Within a mean-field microkinetic model on rev-vdW-DF2 (worse than guessing on published processes), the Ru(chd)(CO)3/N2H4 thermal ALD process for Ru on Ru(0001) (doses: 10 Pa for 2 s then 100 Pa for 10 s, with 5 s purges, chd: 1,3-cyclohexadiene) (remark: this model missed its lab check; the model has no sink for the precursor's carbon, so any that stays limits growth; by-products leave only because the model's crowding weakens their binding; unlimited, CVD-like growth from an endless supply of gas, with solid C favoured) is found to have a net Ru deposition per ALD cycle at 100 °C of 0.86 atoms/nm², a net Ru deposition per ALD cycle at 200 °C of 960 atoms/nm², a net Ru deposition per ALD cycle at 300 °C of 75000 atoms/nm² and a net Ru deposition per ALD cycle at 400 °C of 120000 atoms/nm².